Calculated properties

monoclinic hafnium oxide, lutetium–yttrium complex (Lu_Hf–Y_Hf), charge 0, atom: Lu with 7 O at 2.13 to 2.32 Å, part of the defect; PBEsol ΔSCF on r2SCAN geometries (remark: such values missed their lab check, which had only other elements); core-level Lu 4d binding-energy shift (relative to Lu on Hf's site at charge -1) 0.49 eV